Simulation summary

| Formula | Symmetry | System | Method | Calculated bandgap energy [eV] |
|---|---|---|---|---|
| ZrMgSb(001) slab | P4/nmm | 14.7 Å thick film | r²SCAN+rVV10 | 0.00 |
| Sr2CsSbO5 | Immm | - | r²SCAN | 3.15 |
| Sr2IrN2 | I4/mmm | - | GGA-PBEsol | 0.00 |
| alpha-sodium azide | - | - | HSE | 5.33 |